Calculations on the Se4 Tb5 (10-14) surface (R-3m, #166) with DFT-r2SCAN (remark: perhaps lowered by a distortion) yield a specific surface energy of 0.68 J/m2.